Computed values

Q: What does GGA-PBEsol give for O substituting for N (site 1 of 2) in beta-Ge3N4 (P63/m) (3.12% O)?
A: The calculated largest energy gap near the Fermi level is 1.746 eV and the calculated electronic gap between occupied and empty levels is 0.000 eV.

Q: What does GGA-PBEsol give for the (110) Heusler LuCu2In surface (thickness t = 6.8 Å)?
A: The E_surf is 1.44 J/m^2.